formula & space group & system & theory & remark & highest zone-center phonon [cm⁻¹] \\
\hline
orthorhombic BaInO$_2$I & Cmcm, No. 63 & - & PBEsol & without LO-TO splitting & 538 \\
trigonal CdHgTe$_2$ & P3m1, No. 156 & at 4 GPa & r2SCAN & without LO-TO splitting & 162 \\
SrB6 & Pm-3m & -2.4% uniaxial strain along [110], other dimensions held & PBEsol & without LO-TO splitting & 1269 \\
triclinic In$_4$Al$_2$As$_5$Sb & P1, No. 1 & - & PBEsol & doubtful: it relaxed to a cell whose proportions differ from the given one's by over 8%; without LO-TO splitting & 320 \\